As measured, V2O5(H2O)3 (navajoite) has a density of 2.56 g/cm³.
Q: What does r2SCAN+D4 give for VO2(OH)·H2O [Pc]?
A: The mass density is 2.99 g/cm³.

Task: estimate the HSE06 result for Br1 Cl1 Hg1 [Pnma].
Answer: theoretical lowest direct bandgap 3.59 eV and theoretical E_gap with SO coupling 3.44 eV

Task: estimate the r2SCAN result for a (0001)-oriented surface of Au2 C2 N1 Ti4 [P-3m1].
Answer: specific surface energy 0.89 J/m²

Task: estimate the r2SCAN result for Ta3Co10Ni2Ge [Fmmm].
Answer: shear modulus 82 GPa and Young's modulus 220 GPa

Task: estimate the r2SCAN result for LN-type ZnSnO₃.
Answer: magnetic moment per atom 0.00 μ_B/atom

Task: estimate the r2SCAN, against HSE06's band edges result for Sr_Y in 3R delafossite YCuO₂.
Answer: dopant acceptor ionization energy E_A − E_V 0.63 eV and depth ΔE of the deepest defect level from the closer of E_c and E_v 0.63 eV

Q: What does r2SCAN give for Li1 Mg3 Mn3 N14 Ti7 [P1]?
A: The V/N is 9.7 Å³/atom.

Task: estimate the r2SCAN+rVV10 result for Ag1 Ba4 F4 Na3 Se1 Te3 [Cm].
Answer: formation energy per atom -2.47 eV atom⁻¹

Q: What does r2SCAN give for KLiBaCaH6 [F-43m]?
A: The theoretical VBM–CBM gap is 3.20 eV.

Task: estimate the r2SCAN result for Bi2 Mn1 Zr4 [I4/mcm].
Answer: bulk elastic modulus 77 GPa

Q: What does r2SCAN, against HSE06's band edges give for K on Sr's site in SrPbW2O8 [I-4]?
A: The donor energy level below the bottom of the conduction band is 4.16 eV, the energy of the defect's acceptor level (E_VBM = 0) is 0.65 eV and the depth ΔE of the deepest defect level from the closer of E_c and E_v is 0.65 eV.

Q: What does r2SCAN give for Ba1 Ge1 Os2 Sc4 Sn1 [P4/nmm]?
A: The formation energy per atom is -0.65 eV atom⁻¹.

Q: What does r2SCAN give for Ca1 O12 W6 [R-3]?
A: The magnetic moment per atom is 0.00 μ_B/atom.

Task: estimate the r2SCAN+U ΔSCF, scaled to measurement result for CaAl2S4 [Fddd].
Answer: estimated lowest 4f→5d absorption energy of Ce³⁺ 3.00 eV

Task: estimate the r2SCAN+rVV10 result for F1 I13 Nb6 [Cc].
Answer: formation energy per atom -0.77 eV atom⁻¹

Task: estimate the an optimally tuned hybrid (PBE-based, with a spin-orbit correction) result for Cu2 K1 La1 S6 Sb2 [Pmn2₁].
Answer: theoretical E_g^dir − E_g (optimally tuned hybrid) 0.05 eV

Q: What does r2SCAN give for the (100) surface of PtAlSi [Cmce]?
A: The specific surface energy is 1.36 J/m².

Q: What does r2SCAN give for a (112)-oriented surface of Al3 Cu1 N5 P1 [P-42₁m] (remark: may be polar)?
A: The specific surface energy is 2.63 J/m².

Q: What does r2SCAN+rVV10 give for Ni1 P2 Pt1 Se1 Si1 [Pca2₁]?
A: The V/N is 15.4 Å³/atom.

Task: estimate the r2SCAN result for N8 Rb1 Sc4 Zr3 [R-3m].
Answer: surface energy of the most stable facet and termination 0.44 J/m² and work function ϕ of the energetically favoured termination of the easiest-to-form crystal face 2.29 eV

Q: What does G0W0 with spin-orbit coupling give for Cs2NaCaH5 [I4mm]?
A: The theoretical VBM–CBM gap is 4.10 eV.

Experimentally, ZrO2 (phase not stated) has a density of 5.89 g/cm³ and a cohesive energy of 7.573 eV per atom (heats of formation).
Task: estimate the r2SCAN result for ZrO2 [Pbcn].
Answer: mass density 5.48 g/cm³ and E_coh 7.49 eV atom⁻¹

Q: What does r2SCAN give for Ag2 Al2 O5 [C2/m]?
A: The V/N is 11.5 Å³/atom.

Q: What does HSEsol give for Mg5 O4 Te1 [C2]?
A: The theoretical VBM–CBM gap is 2.53 eV.